According to RPBE//rev-vdW-DF2, the AlCl2 + NiCl2 → AlCl3 + NiCl reaction with all species adsorbed on Al-terminated NiAl(100) (remark: the saddle has no imaginary mode on a rigid slab; the saddle is only one stage's, and another may be higher; DFT didn't follow the whole path) has an activation barrier with respect to the separately adsorbed reactants of 0.42 eV.
At the RPBE//rev-vdW-DF2 level, the reaction CH2CH* + O* → C2H2* + OH* on Rh(100) (remark: a lower path, on which other bonds change too, may exist) shows an activation barrier with respect to the separately adsorbed reactants of 1.17 eV.
According to rev-vdW-DF2, the ALD surface step Mo(CH2CHCHCH2)3* + O* → Mo(CH2CHCHCH2)2* + CH2CHCH(CH2)O* on Mo(110) with 9.1 nm⁻² of preadsorbed O (slab area 1.75 × 10⁻¹⁴ cm² per cell) (remark: this method missed its lab check on clean surfaces' barriers; the barrier may be too high, as the path starts above the reactants' lowest state; the layer rearranges into a higher form than its reference, and a lower one may exist; only an estimate, as no saddle converged) has an activation barrier with respect to the separately adsorbed reactants of 3.60 eV.
According to optB88-vdW//rev-vdW-DF2, the reaction IrCp(CO)2* + O* → IrCp(CO)* + CO2* on Ir(211) precovered with 7.7 O per nm² (slab area 1.82 × 10⁻¹⁴ cm² per cell) (remark: the same calculation in rev-vdW-DF2 missed its lab check on clean surfaces' barriers; an adsorbed state may be short-lived; the barrier may be too low, as DFT didn't follow the whole path; DFT didn't follow the whole path) has an activation barrier with respect to the separately adsorbed reactants of 1.84 eV.